{"formula": "3C-silicon carbide", "case": "point defect W_C, charge +4, W relaxed off the site, like an interstitial beside a vacancy", "xc": "HSE", "distance from W to C (the 3 nearest C among the neighbors of W and of its starting site) [Å]": 2.04, "stretching force constant between W and C (the 3 nearest C among the neighbors of W and of its starting site) [eV/Å²]": 14.4, "distance from W to Si (the 3 nearest Si among the neighbors of W and of its starting site) [Å]": 2.32, "stretching force constant between W and Si (the 3 nearest Si among the neighbors of W and of its starting site) [eV/Å²]": 18.1, "distance from W to Si (the 4th nearest Si among the neighbors of W and of its starting site) [Å]": 3.41, "stretching force constant between W and Si (the 4th nearest Si among the neighbors of W and of its starting site) [eV/Å²]": -2.1}
{"formula": "gas-phase conversion of Co(CH2CHCH2)(CO)3 to Co(SiH3)(CO)3 via silylation by SiH4 with release of CH3CHCH2", "xc": "transition-state theory with Eckart tunneling on PBE0-D3(BJ)//ωB97X-D3(BJ)", "remark": "not checked against measurements; part of the path wasn't followed, so the barrier may be higher", "log10 of the rate constant in cm³ molecule⁻¹ s⁻¹ (100 °C, high-pressure limit)": -25.6, "log10 of the rate constant in cm³ molecule⁻¹ s⁻¹ (200 °C, high-pressure limit)": -23.0, "log10 of the rate constant in cm³ molecule⁻¹ s⁻¹ (300 °C, high-pressure limit)": -21.2, "log10 of the rate constant in cm³ molecule⁻¹ s⁻¹ (400 °C, high-pressure limit)": -19.9}
{"formula": "gaseous GeCl3(OiPr)⁺", "case": "doublet, cation of: trichloro(isopropoxy)germane", "xc": "ωB97X-D3(BJ)", "remark": "the ion is at best metastable", "zero-point energy [eV]": 2.747}
{"formula": "pair of neutral O and Sn atoms in vacuum", "case": "lowest electronic state found, relative to the separate atoms", "xc": "scalar-relativistic MP2", "remark": "not checked against measurements", "interaction energy (0.2 Å apart) [eV]": 7499.7, "interaction energy (0.25 Å apart) [eV]": 4630.7, "interaction energy (0.3 Å apart) [eV]": 3034.6, "interaction energy (0.35 Å apart) [eV]": 2102.1, "interaction energy (0.4 Å apart) [eV]": 1516.8, "interaction energy (0.45 Å apart) [eV]": 1112.7}
{"formula": "amorphous InGaZnO4 of low density (4.75 g/cm³)", "case": "O atom (bonded to 1 In and 2 Zn; 2.91 Å from the defect) at interstitial H (charge -1; as H on metal; nearest metals Ga at 1.7 Å, Zn at 1.7 Å, Zn at 3.4 Å, In at 3.6 Å and Zn at 3.6 Å)", "xc": "r²SCAN", "remark": "not checked against measurements; a learned potential made the glass; usually not the lowest form at this charge; without the cell's charged background, about 0.2 eV higher per unit of positive charge; with the core hole its sign may differ", "initial-state O 1s binding-energy shift (relative to its element's mean in the defect-free film) [eV]": -0.81, "initial-state O 1s binding-energy shift (relative to the same atom without the defect) [eV]": -0.51}
{"formula": "corundum (aluminum oxide)", "case": "point defect Zn_Al, charge 0, spin 1/2, about C1 symmetry, nucleus: Zn with 6 O at 1.92 to 2.12 Å, part of the defect, 2.08 Å from the atom with the most spin", "xc": "HSE", "remark": "the isotropic part lacks core polarization", "isotropic ⁶⁷Zn hyperfine coupling a [MHz]": -63.3, "axial ⁶⁷Zn hyperfine coupling b (A∥ = a + 2b) [MHz]": 17.5}
{"formula": "trinickel silicide (Ni3Si)", "sg": "Pm-3m", "case": "point defect V_Ni", "xc": "RPBE + dilute-defect thermodynamics with r2SCAN vibrations", "remark": "the same calculation in r2SCAN missed its lab check on diffusion in compounds; uses lower magnetic states in which it wasn't relaxed", "log10 of the equilibrium concentration per lattice site at 400 °C (stoichiometric crystal)": -9.4, "log10 of the equilibrium concentration per lattice site at 400 °C (0.2 at.% excess Ni)": -10.6, "log10 of the equilibrium concentration per lattice site at 400 °C (0.2 at.% excess Si)": -8.3}
{"formula": "gaseous BMe2(NEt2)⁺", "case": "doublet, cation of: (diethylamino)dimethylborane", "xc": "ωB97X-D3(BJ)", "zero-point energy [eV]": 5.904}
{"formula": "clean Si(111)-(2×2) adatom reconstruction", "case": "reaction Ge2H6(g) → GeH3* + GeH3* (dissociative adsorption; GeH3 goes to the Si rest atom and GeH3 to the Si adatom) at an adatom and the nearest rest atom (bare Si and bare Si), 1.54 nm² cell", "xc": "transition-state theory on rev-vdW-DF2//r2SCAN+rVV10", "remark": "r2SCAN+rVV10 missed its lab check on barriers", "log10 of the rate constant of crossing the barrier in s⁻¹ (from the adsorbed state, 800 °C)": 9.5, "log10 of the rate constant of crossing the barrier in s⁻¹ (from the adsorbed state, 1000 °C)": 9.9}
{"formula": "vacuum-separated ZrO2 (011) slab containing 8 cation planes and constructed from the non-centrosymmetric orthorhombic structure (space group Pca2_1)", "case": "polar axis c, with 3 NH3 taken up on each face per 38 Å² cell", "xc": "PBEsol on r2SCAN+rVV10 geometries", "remark": "not checked against measurements; includes the effect of the field from its faces' net charge; it may have no barrier to the lower form; rough, as the bare film leaves this phase; only metastable", "energy change from the bare film (per NH3 taken up, negative if favorable) [eV]": -0.631}
{"formula": "wurtzite GaN with B on 8.33% of the cation sites", "case": "stress-free, one quasi-random Ga44B4N48 cell", "xc": "r2SCAN+rVV10", "density [g/cm³]": 6.077, "effective polar phonon frequency (perpendicular to c) [cm-1]": 570, "effective polar phonon frequency (along c) [cm-1]": 538}
{"formula": "[Ru(C6H5O3)(H2O)4]²⁺ complex in water", "case": "octahedral, doublet, ligand bound by 1 carbonyl O and 1 phenolic O; ligand, in any protonation state: maltolate", "xc": "ωB97M-V/SMD//B3LYP-D4 with no outer waters", "HOMO energy [eV]": -8.821, "LUMO energy (may be a diffuse state) [eV]": -1.199, "continuum solvation energy [kJ/mol]": -817.9, "dipole moment (about the center of mass) [D]": 10.28}
{"formula": "CH3C(O)CHC(CH2)O(ads) → CH2C(O)CHC(CH2)O(ads) + H(ads) on Si-terminated PtSi(011) (axes b < a < c)", "xc": "rev-vdW-DF2", "remark": "this method missed its lab check; the barrier may be too low, as DFT didn't follow the whole path", "activation barrier from the adsorbed reactant [eV]": 0.65}
{"formula": "amorphous Ga-Zn oxide (Ga:Zn = 1:5)", "case": "O atom (bonded to 4 Zn at 1.82 to 2.18 Å), defect-free, quenched sample 2", "xc": "LAK on r2SCAN geometries", "remark": "such values missed their lab check; a learned potential made the glass", "quadrupole coupling C_Q of ¹⁷O [MHz]": 3.19}
{"formula": "hydroxylated SiO2(101) in the α-cristobalite phase with 4.9 single (Q³) silanol sites per nm²", "case": "reaction OH* + aniline → NHPh* + H2O, 1.63 nm² cell", "xc": "optB88-vdW//r2SCAN+rVV10", "remark": "not checked against measurements", "reaction energy (from the separated reactants to the adsorbed products) [eV]": -0.06, "reaction energy (from the separated reactants to the separated products) [eV]": 0.55, "reaction energy (from the separated reactants to the separated products, with the surface annealed) [eV]": 0.07, "desorption energy of the gaseous product [eV]": 0.62}
{"formula": "wurtzite aluminum nitride", "sg": "P6_3mc", "case": "point defect Al_N, charge +3, spin 1/2, about C1 symmetry, nucleus: Al with 3 N at 1.79 to 1.94 Å and 1 Al at 2.31 Å, 2.31 Å from the atom with the most spin", "xc": "DD-PBE0 on HSE06 geometries", "remark": "this charge is never the stable one; the isotropic part lacks core polarization", "isotropic ²⁷Al hyperfine coupling a [MHz]": 111, "axial ²⁷Al hyperfine coupling b (A∥ = a + 2b) [MHz]": 22.8}
{"formula": "polar orthorhombic (Pca21) Hf0.5Zr0.5O2 with La on 6.25% of the cation sites and compensating vacancies on 1.56% of the O sites", "case": "clamped to the polar phase's (001) plane at 0% biaxial strain, in its own lowest orientation, one quasi-random Hf15Zr15La2O63 cell", "xc": "r²SCAN", "remark": "not checked against measurements", "energy relative to the polar Pca21 film [meV per formula unit]": 0.0}
{"formula": "Zn(C2H5)2* dissociation into Zn(C2H5)* and C2H5* on Co(0001)", "xc": "rev-vdW-DF2", "remark": "this method missed its lab check; it probably has a faster way to split; no saddle, as the path falls straight to the products; a reactant or product has no intact minimum", "energy of the proposed path's top relative to the gas-phase reactant [eV]": -1.26}
{"formula": "the aqueous cleavage of the Sc-O bond of ScF2(H2O)-OSc(OH)2(H2O) (a cluster model of Sc2O3) by F⁻", "case": "3 further explicit waters, etchant at 1 mol/L, a path on which the metal first binds the new group", "xc": "LC-ωPBE-D3(BJ)/SMD//B3LYP-D4", "remark": "this method missed its lab check; includes the metal's uptake of water; the metal may hold too few waters; forms with a further bridge, which can be much lower, were left out", "Gibbs energy of the reactant complex relative to the separated reactants (25 °C) [kJ/mol]": -45.6, "Gibbs energy of the first transition state relative to the separated reactants (Sc-F forms, 25 °C) [kJ/mol]": -22.8, "Gibbs energy of the intermediate relative to the separated reactants (with the bond whole and a new group other than water on the metal, 25 °C) [kJ/mol]": -81.5, "Gibbs energy of the second transition state relative to the separated reactants (Sc-O breaks, 25 °C) [kJ/mol]": -30.2, "Gibbs energy of the product complex relative to the separated reactants (25 °C) [kJ/mol]": -50.0}
{"formula": "AlH(EtCp) adsorbed on Al-terminated RuAl(100)", "xc": "r2SCAN+rVV10//rev-vdW-DF2", "remark": "the same calculation in rev-vdW-DF2 missed its lab check", "formation energy (against Al(s), CH4(g) and H2(g)) [eV]": 6.89}
{"formula": "t-Hf0.5Zr0.5O2 (101) slab in vacuum (P42/nmc, 5 cation layers)", "case": "indexed on a 3.6 × 3.6 × 5.2 Å cell, Hf and Zr in alternate planes, at +1.5% biaxial strain, bare", "xc": "r2SCAN+rVV10", "remark": "not checked against measurements; it may have no barrier to the lower form; only metastable", "surface stress along the cell's 7.27 Å edge (positive if tensile) [N/m]": 2.81, "surface stress perpendicular to the cell's 7.27 Å edge (positive if tensile) [N/m]": 2.54, "magnitude of the shear surface stress along the cell's 7.27 Å edge [N/m]": 1.77}
{"formula": "amorphous InGaZnO_x (In/Ga/Zn molar ratio 4/2/3)", "case": "O atom (bonded to 3 In and 1 Ga; 3.19 Å from the defect) at an O vacancy (charge 0; the missing O was bonded to 3 In; nearest metals In at 1.6 Å, In at 2.0 Å, In at 2.2 Å, Ga at 3.0 Å and Zn at 3.2 Å)", "xc": "r²SCAN", "remark": "such values missed their lab check; a learned potential made the glass", "quadrupole coupling C_Q of ¹⁷O [MHz]": 3.25, "field-gradient asymmetry η": 0.55}
{"formula": "aqueous-phase ligand substitution [Fe(H2O)6]²⁺ + C6H4O2²⁻ → [Fe(C6H4O2)(H2O)4] + 2 H2O", "case": "ligand, in any protonation state: catecholate", "xc": "r2SCAN-D4/SMD//B3LYP-D4 with no outer waters", "remark": "the same calculation in ωB97M-V/SMD missed its lab check; the method's mean absolute error on like measurements is 8.8 log units", "log10 of the binding constant at 25 °C": 25.0}
{"formula": "amorphous In-Ga-Zn oxide (In:Ga:Zn = 1:1:4)", "case": "O atom (bonded to 2 In and 2 Zn; 3.74 Å from the defect) at interstitial H (charge +1; as a hydroxyl; nearest metals Ga at 2.5 Å, Zn at 2.5 Å, Zn at 2.6 Å, Zn at 2.7 Å and In at 2.8 Å)", "xc": "r²SCAN", "remark": "such values missed their lab check; a learned potential made the glass", "quadrupole coupling C_Q of ¹⁷O [MHz]": 2.71, "field-gradient asymmetry η": 0.86}